{"formula": "gas-phase dissociation SnCl2(NMe2) → SnCl2 + NMe2", "xc": "r²SCAN-D4//ωB97X-D3(BJ)", "remark": "not checked against measurements", "bond dissociation energy at 0 K [eV]": 1.09}
{"formula": "Ca-Sn co-doped wurtzite AlN with 8.33% Ca and 8.33% Sn on the cation sites", "case": "0 GPa, Al40Ca4Sn4N48 quasirandom supercell, single configuration", "xc": "r2SCAN", "remark": "the same calculation in r2SCAN+rVV10 missed its lab check", "electromechanical coupling kt² [%]": 6.9}
{"formula": "adlayer of acac on Ni/Si-terminated NiSi(010) (axes b < a < c)", "case": "1.16 nm² cell, acac: acetylacetonate", "xc": "r²SCAN+rVV10//rev-vdW-DF2", "remark": "not checked against measurements", "mean formation energy per adsorbate (0.9 per nm², against CH4(g), H2O(g) and H2(g)) [eV]": 2.72, "mean formation energy per adsorbate (1.7 per nm², against CH4(g), H2O(g) and H2(g)) [eV]": 2.86, "mean formation energy per adsorbate (2.6 per nm², against CH4(g), H2O(g) and H2(g)) [eV]": 3.56, "mean formation energy per adsorbate (3.5 per nm², against CH4(g), H2O(g) and H2(g)) [eV]": 4.26, "mean formation energy per adsorbate (4.3 per nm², against CH4(g), H2O(g) and H2(g)) [eV]": 4.69}
{"formula": "Cu", "sg": "Fm-3m", "case": "pair of substitutional Ru and Cl atoms on the Cu sublattice, 3.86 Å pair in a 108-site cell, parent sites 3.57 Å apart, 4 host atoms common to both first shells", "xc": "r2SCAN", "change in the relaxation volume on pairing [Å³]": 0.2, "largest displacement of a host atom [Å]": 0.11, "Bader charge of Ru [e]": -0.28, "shortest Ru-Cu distance [Å]": 2.55, "displacement of Ru off the lattice site [Å]": 0.03, "Bader charge of Cl [e]": -0.60}
{"formula": "Si–Ge bond-breaking step for Si(OSiH3)2(GeH3)-GeH3 + OH⁻ in aqueous solution (cluster model of the SiGe underlying the native oxide)", "case": "1 M etchant, 3 more waters treated explicitly, associative channel", "xc": "PBE0-D3(BJ)/SMD//B3LYP-D4", "remark": "this method missed its lab check; ωB97M-V's barriers for Ge and SiGe are far above those from measured etch rates", "Gibbs energy barrier at 25 °C (largest rise from the reactants or any minimum reached first) [kJ/mol]": 41.7, "log10 of the Eyring rate per bond in s⁻¹ (25 °C, 1 mol/L of etchant)": 5.5}
{"formula": "Hf0.5Zr0.5O2:La (6.25 cat%) in the monoclinic P21/c phase with compensating V_O on 1.56% of sites", "case": "on a (001) polar-phase template at -2% epitaxial strain, in its own energetically favored orientation, one Hf15Zr15La2O63 quasirandom configuration", "xc": "r²SCAN+rVV10", "remark": "not checked against measurements", "energy relative to the polar Pca21 film [meV per formula unit]": -3.4}
{"formula": "C at the (3 -4 0)/(2 -11 10) Σ75 asymmetric GB (52.2°) of fcc Ir", "case": "putative ground state, 3.61 solutes/nm²", "xc": "r2SCAN", "remark": "not checked against measurements", "segregation energy from its most stable site in bulk Ir (negative if bound) (mean per solute atom) [eV]": -1.93}
{"formula": "SiOCH, modeled as methylated amorphous SiO2 with 2.8 Si-CH3 and 1.4 OH per nm²", "case": "reaction Hacac → acac* + H* (by O-H scission, opening one of the surface's Si-O bonds; Hacac = acetylacetone (enol)), slab cell with a surface area of 1.45 nm²", "xc": "r²SCAN+rVV10", "remark": "one patch of a glass that a learned potential made; the slab may have a lower form", "length of the new H-O bond in the product [Å]": 0.96, "length of the new O-Si bond in the product [Å]": 1.74}
{"formula": "gas-phase dissociative electron attachment e⁻ + Rh(Me-amd)(C2H4) → Rh(C2H4) + Me-amd⁻", "case": "Me-amd: N,N'-dimethylacetamidinato", "xc": "r²SCAN-D4//ωB97X-D3(BJ)", "remark": "not checked against measurements", "thermochemical threshold energy at 0 K [eV]": 1.60}
{"formula": "polar orthorhombic Hf0.5Zr0.5O2 with Sn substituting for 18.8% of the cations", "case": "unstressed, one Hf13Zr13Sn6O64 SQS, +P to −P along the lowest unconstrained path located, 32 f.u. switched", "xc": "PBEsol", "remark": "not checked against measurements; the saddle is unconfirmed", "switching barrier [meV per formula unit]": 31.2}
{"formula": "clean NiAl(110) surface", "case": "reaction MoCl5 → MoCl4* + Cl* at a full inhibitor layer of aniline (bound by aniline → C6H6N* + ½ H2; 4.3 per nm²), slab cell with a surface area of 0.92 nm²", "xc": "rev-vdW-DF2//r²SCAN+rVV10", "remark": "not checked against measurements; the inhibitors move aside, over an unknown barrier; the top may be a constrained point on the way into the layer", "transition-state energy (relative to the separated reactants) [eV]": 1.53}
{"formula": "surface decomposition of CH3C(CH2)OH* to CH3C(CH)OH* + H* on the Si termination of CoSi2(111)", "xc": "rev-vdW-DF2", "remark": "not checked against measurements", "reaction energy (each species adsorbed separately) [eV]": -0.23}